Calculated properties

gaseous SnMe3(OH), name: hydroxotrimethyltin / r²SCAN-D4//ωB97X-D3(BJ) (remark: not checked against measurements) / ionisation energy (vertical): 9.10 eV / IE_ad: 8.54 eV
InGaZnO4 (P2/m), Al on Ga's site next to a vacancy of O, with its cations ordered, on the O site with 2 Ga + 2 Zn neighbours at a mean 1.99 Å, net spin 1 μB at charge +1 and 0 μB at charge 0, in a metastable form at charge +1 / HISS (remark: one charge is never the lowest (negative U); the pair isn't bound at some charges; such values missed their lab check) / optical ionization energy (vertical) for electron detrapping from charge 0: 2.64 eV / vertical transition energy for radiative hole capture, initial charge state 0: 1.41 eV
the gas-phase ligand exchange TiF4 + SiH2I2 → TiF3I + SiH2FI / transition-state theory with Eckart tunneling on ωB97M-V//ωB97X-D3(BJ) (remark: not checked against measurements) / log10 k_HPL at 100 °C (k in cm³/molecule/s): -24.2 / log10 k_HPL at 200 °C (k in cm³/molecule/s): -22.1 / log10 k_HPL at 300 °C (k in cm³/molecule/s): -20.7 / log10 k_HPL at 400 °C (k in cm³/molecule/s): -19.8
amorphous oxide of In and Zn in the atomic ratio 1:1, Zn atom (bonded to 4 O; 3.18 Å from the defect) at an O vacancy holding one H (charge +1; as H on metal; the missing O was bonded to 3 In and 1 Zn; nearest metals Zn at 2.0 Å, In at 2.2 Å, In at 2.2 Å, In at 2.7 Å and Zn at 3.3 Å) / r²SCAN (remark: not checked against measurements; a learned potential made the glass; without the cell's charged background, about 0.2 eV higher per unit of positive charge; with the core hole its sign may differ) / initial-state Zn 1s core-level binding energy shift relative to the Zn average in the defect-free film: -0.12 eV / initial-state chemical shift of the Zn 1s XPS binding energy from the same atom's defect-free value: 0.02 eV
gaseous RhCp(CNMe)⁺, doublet, cation of: (cyclopentadienyl)(methyl isocyanide)rhodium / ωB97X-D3(BJ) / shortest central atom–ligand distance d(Rh–C): 2.003 Å / longest Rh(center)–C(ligand) distance: 2.243 Å / ∠C–Rh–Cp: 132 °
gaseous ScBr⁻, doublet, anion of: scandium monobromide / ωB97X-D3(BJ) / zero-point vibrational energy (ZPVE): 0.015 eV / harmonic vibrational frequency: 240 cm⁻¹
ScAg₂ (I4/mmm), after r2SCAN structural relaxation / r²SCAN + Boltzmann transport with a constant relaxation time (remark: this method missed its lab check on Hall coefficients for a constant mean free path; the mean Hall coefficient's sign depends on the scattering that is assumed) / ordinary low-field Hall coefficient RH for B ∥ a at 295 K (negative for electrons): -3.17 ×10⁻¹⁰ m³/C / 295 K low-field ordinary Hall coefficient (B along c, electrons negative, holes positive): 1.28 ×10⁻¹⁰ m³/C / ordinary RH at 295 K (low-field limit, directional average, negative if electron-like): -1.69 ×10⁻¹⁰ m³/C
an isolated pair of neutral Sr and Cs atoms, lowest electronic state found, spin-unrestricted / scalar-relativistic r²SCAN / ⟨S^2⟩ at 3.75 Å separation: 0.94 / ⟨S^2⟩ at 4 Å separation: 0.80 / ⟨S^2⟩ at 4.4 Å separation: 0.79
freestanding HfO₂ membrane with (001) faces and 6 cation layers, derived from the tetragonal P42/nmc polymorph, bare surfaces, 2 × 1 lateral supercell, indices for lattice parameters 3.6, 3.6 and 5.2 Å / one-shot HSE06 on r²SCAN+rVV10 orbitals and geometries (remark: this method missed its lab check; it may have no barrier to the lower form; only metastable; the k-mesh can miss a band edge) / ionisation potential from the bulk valence band maximum averaged over the two faces: 9.02 eV
H–Ge(100)(2×1) with one Ge–H bond per dimer atom, band of the umbrella of CH3 bonded to Si (3 modes per cell) at the reacting site after the step Ge-H* + SiMe3(NMe2) → Ge-SiMe3* + HNMe2, lateral cell size 1.3 nm² / r²SCAN+rVV10 (remark: the product may have lower forms) / position of the band's lowest-lying mode in the harmonic approximation: 1254 cm⁻¹ / maximum harmonic wavenumber among the band's modes: 1268 cm⁻¹
a 5-atom Ag cluster on Ru(0001), with a quarter layer of O in hcp hollows (2×2), unreacted with the surface / RPBE (remark: the same calculation in r2SCAN+rVV10 missed its lab check; a larger cell may hold a lower, longer shape) / energy of the heaped or upright form less the flat-lying form: -0.03 eV
O-covered NiAl(110) at a coverage of 13.0 O atoms/nm², starting from the clean surface, reaction H2O(g) → O(surface) + H2(g), lateral cell area of 0.92 nm² / rev-vdW-DF2//r²SCAN+rVV10 (remark: r2SCAN+rVV10 missed its lab check; a rebuilt layer, which a real surface needn't reach; r2SCAN+rVV10's magnetism here may be an artefact) / mean ΔE_rxn from zero up to this coverage: -1.51 eV
L12 Al3Lu(111) roughened by a half-monolayer strip of its own atoms between two straight steps, terrace width of about 15.3 Å, 180 Å² surface unit cell / LAK + Boltzmann transport (remark: the same calculation in r2SCAN missed its lab check on pure metals) / diffuse scattering fraction 1 - p (0 for specular scattering): 0.680 / one surface's contribution to (ρ − ρ0)d in a thick film, averaged over all current directions: 15.04 μΩ cm nm / excess resistivity–thickness product per surface in the thick-film limit, with current along the [101̄] step edges: 12.40 μΩ cm nm / thickness times the resistivity added by one surface of a thick film, for current crossing the steps along [12̄1]: 17.68 μΩ cm nm
interstitial B at the Σ11 (113)[1-10] symmetric tilt grain boundary in fluorite CoSi2, 1.07 solute atoms per nm² / r²SCAN / minimum B-Co distance: 2.04 Å / minimum B-Si distance: 2.10 Å / segregation-induced normal expansion of the grain boundary, relative to the undecorated boundary: 0.06 Å
the gas-phase dissociative electron attachment e⁻ + InCl3(CO) → InCl3⁻ + CO / ωB97M-V//ωB97X-D3(BJ) (remark: not checked against measurements) / 0 K thermochemical threshold energy: -2.09 eV
β-Si₃N₄(0001) slab capped with 6.0 NH₂/nm² and 6.0 NH/nm², etch step (*N)2(*NH)ZrF + H2O(g) → (*N)2ZrF(OH)···*NH2 (H2O adding across the Zr-N back bond (to *NH); Zr in place of the reacting Si atom; the site also has a dative bond to *NH), periodic slab with a lateral area of 1.50 nm² / HSE06-D3(BJ)//r²SCAN+rVV10 (remark: not checked against measurements) / energy of adsorption before reaction (negative = favourable): -0.67 eV / E(product) − E(separated reactants): -0.98 eV